DFT results

Calculations on HfHCl adsorbed on Hf/N-terminated HfN(100) with RPBE//rev-vdW-DF2 (remark: the same calculation in rev-vdW-DF2 missed its lab check) yield a formation energy relative to Hf(s) and HCl(g) of -1.55 eV.

With HISS, we obtain for N on O's site in amorphous Ga-Zn oxide (Ga:Zn = 2:1) (at an O site originally bonded to Ga at 1.85 Å, Ga at 1.90 Å, Ga at 1.90 Å, Fermi level at the conduction band minimum, against ½N2 and ½O2) (remark: a learned potential made the glass; not checked against measurements, and a related check on crystals missed; a single hole may be bound too weakly; one site in one model) an E_form, charge state 0 of 4.55 eV.

With DD-PBE0, we obtain for N on O's site in amorphous In-Zn oxide (In:Zn = 1:3) (at an O site originally bonded to Zn at 2.02 Å, In at 2.11 Å, In at 2.11 Å, In at 2.45 Å, Fermi level at the conduction band minimum, against ½N2 and ½O2) (remark: a learned potential made the glass; not checked against measurements, and a related check on crystals missed; one site in one model) an E_form, charge state +1 of 5.54 eV and an E_form, charge state -1 of 3.89 eV.

Calculations on a-In-Ga-Zn-O (In:Ga:Zn = 3:2:1) containing an O_i defect (at a site where it rests at charge 0 as a peroxide ion, with O bonded to Ga at 1.93 Å, In at 2.28 Å, and O bonded to In at 2.25 Å, Fermi level at the conduction band minimum, against ½O2) with DFT-HSE06 (remark: a learned potential made the glass; not checked against measurements, and a related check on crystals missed; one site in one model) yield an E_form, charge state -2 of -0.79 eV.

With DD-PBE0, we obtain for an O vacancy occupied by two H in amorphous In-Ga oxide with In:Ga = 1:1 (mean over sites, Fermi level at the conduction band minimum, against ½O2 and ½H2) (remark: a learned potential made the glass; not checked against measurements) an E_form, charge state +2 of 3.87 eV and an E_form, charge state 0 of 4.00 eV.

Calculations on RhCl(PF3) on the mixed aluminum/rhodium-terminated RhAl (110) surface with optB88-vdW//rev-vdW-DF2 (remark: the same calculation in rev-vdW-DF2 missed its lab check; some starts fell apart, so it may be short-lived) yield a formation energy E_f with respect to solid rhodium and gaseous HCl, HF, PH3 and H2 of -3.84 eV.

With rev-vdW-DF2, we obtain for adsorbed OCCHCO on Co(0001) (remark: this method missed its lab check) a reaction energy to form it from the gases H2O, CH4 and H2 of 4.19 eV.

Calculations on vacant O site near the boundary between non-crystalline SiO2 and non-crystalline InGaZnO4 (at a depth of 4.3 Å in amorphous SiO2 from interface 2, 2-fold coordinated by Si, E_F = E_VBM of a-InGaZnO4, relative to molecular O2) with DFT-HSE06 (remark: one site in one model; includes a wider rearrangement of the stack; not converged with the cell's size; not checked against measurements) yield an E_form(q = +2) of -0.57 eV.

With DFT-HSE06, we obtain for amorphous indium zinc oxide (In:Zn = 2:1 in atomic ratio) with interstitial fluorine (site occupied as fluoride at defect charge -1, F shared by two In cations 2.08 and 2.10 Å away, electron chemical potential at the CBM, ½F2 reference state) (remark: a learned potential made the glass; not checked against measurements; one site in one model) an E_form, charge state -1 of -2.55 eV.

Calculations on H* on Mo(110) with 15.2 pre-adsorbed O* per nm² (slab cell with a surface area of 1.12 nm²) with RPBE//rev-vdW-DF2 (remark: the same calculation in rev-vdW-DF2 missed its lab check on clean surfaces; the surface itself rearranges) yield a formation energy referenced to gas-phase H2 of 0.34 eV and a weakening of adsorption relative to the clean surface (positive if weaker) of 0.92 eV.

With RPBE//rev-vdW-DF2, we obtain for Ta(CH3O)(NH) adsorbed on N-terminated ε-TaN(10-11) (remark: the same calculation in rev-vdW-DF2 missed its lab check) a formation energy E_f with respect to solid tantalum and gaseous CH4, H2O, NH3 and H2 of -1.04 eV.

Calculations on CH2CHCCH2O adsorbed on Ru(10-11) with r2SCAN+rVV10//rev-vdW-DF2 (remark: the same calculation in rev-vdW-DF2 missed its lab check) yield a reaction energy to form it from the gases CH4, H2O and H2 of 2.58 eV.

With optB88-vdW//rev-vdW-DF2, we obtain for atomic C adsorbed on Rh(111) precovered with 4.0 C per nm² (1.01 nm² cell) (remark: the same calculation in rev-vdW-DF2 missed its lab check on clean surfaces) a reaction energy of formation from gaseous CH4 and gaseous H2 of 2.08 eV and a weakening of adsorption relative to the clean surface (positive if weaker) of 0.61 eV.

Calculations on adsorbed CH2C on the Ni-terminated (100) surface of δ-Ni2Si (axis convention b < a < c) with rev-vdW-DF2 (remark: this method missed its lab check) yield a reaction energy of formation from gaseous CH4 and gaseous H2 of 2.35 eV.

Calculations on SiBrCH3 on the Si-terminated (021) facet of TiSi2 in the C49 structure (axis convention a < c < b) with optB88-vdW//rev-vdW-DF2 (remark: the same calculation in rev-vdW-DF2 missed its lab check; some starts fell apart, so it may be short-lived) yield an E_f (vs. CH4(g), SiH4(g), HBr(g), H2(g)) of -1.37 eV.

With RPBE//rev-vdW-DF2, we obtain for CNH adsorbed on Mo/N-terminated β-Mo2N(001) (remark: the same calculation in rev-vdW-DF2 missed its lab check; the program warned about an electronic state) a reaction energy to form it from the gases CH4, NH3 and H2 of 1.72 eV.

Calculations on atomic hydrogen on the silicon-terminated (112) face of tetragonal MoSi2 precovered with fluorine at 9.7 atoms/nm² (slab cell with a surface area of 1.24 nm²) with r2SCAN+rVV10//rev-vdW-DF2 (remark: the same calculation in rev-vdW-DF2 missed its lab check on clean surfaces; the surface itself rearranges; may include a further rebuilding of the surface) yield a formation energy referenced to gas-phase H2 of -0.25 eV and a weakening of adsorption relative to the clean surface (positive if weaker) of 0.37 eV.

Calculations on CH3CH(C)CH3 on the mixed aluminum/nickel-terminated NiAl (110) surface with rev-vdW-DF2 (remark: this method missed its lab check) yield a reaction energy of formation from gaseous CH4 and gaseous H2 of 3.13 eV.

With r2SCAN+rVV10//rev-vdW-DF2, we obtain for CH3CH2CC adsorbed on Co/Si-terminated CoSi2(110) (remark: the same calculation in rev-vdW-DF2 missed its lab check) a reaction energy of formation from gaseous CH4 and gaseous H2 of 4.36 eV.

Calculations on Rh(CH3C(O)CHC(CH2)O)(acac) adsorbed on Si-terminated MnP-type RhSi(011) (axes b < a < c) (acac: acetylacetonate) with r2SCAN+rVV10//rev-vdW-DF2 (remark: the same calculation in rev-vdW-DF2 missed its lab check) yield a formation energy ΔE_f with respect to solid rhodium and gaseous CH4, H2O and H2 of 9.76 eV.

With r2SCAN+rVV10//rev-vdW-DF2, we obtain for SiCl2N(CH3)2/TiSi(210) (Si termination, lattice parameters b < c < a) (remark: the same calculation in rev-vdW-DF2 missed its lab check) a formation energy referenced to gas-phase CH4, NH3, SiH4, HCl and H2 of -1.77 eV.

Calculations on a water molecule taken up intact or as two OH groups by an amorphous oxide of indium, gallium and zinc in the atomic ratio 1:3:2 (at a site beside a void where it rests at charge 0 as two hydroxyls, with O bonded to Ga at 1.86 Å, Zn at 1.94 Å, and O bonded to Ga at 1.87 Å, Fermi level at the conduction band minimum, against water vapour) with DFT-r2SCAN (remark: a learned potential made the glass; not checked against measurements, and a related check on crystals missed; without dispersion; one site in one model) yield an E_form, charge state 0 of -1.32 eV.

Calculations on fluorine incorporated in place of oxygen in the amorphous Ga2O3 network (O site initially coordinated by four Ga (1.86, 1.94, 2.05, 2.08 Å), Fermi level at the CBM, chemical potentials from ½F2 and ½O2) with HSE06 (relaxed in HSE06) (remark: a learned potential made the glass; not checked against measurements; one site in one model; the ion has left its site, so it's more like an interstitial near a neutral vacancy) yield an E_form, charge state -1 of 0.39 eV.

With DD-PBE0, we obtain for a-In-Ga-Zn-O (In:Ga:Zn = 5:1:3) containing an O_i defect (site whose q = 0 relaxed structure is a peroxide, cation distances 2.03 Å (Zn), 2.18 Å (In) and 2.65 Å (In) for one O, 2.10 and 2.16 Å (both In) for the other, n-type limit with E_F at the CBM, ½O2 reservoir) (remark: a learned potential made the glass; not checked against measurements, and a related check on crystals missed; one site in one model) an E_form, charge state 0 of 1.14 eV and an E_form, charge state -2 of -0.81 eV.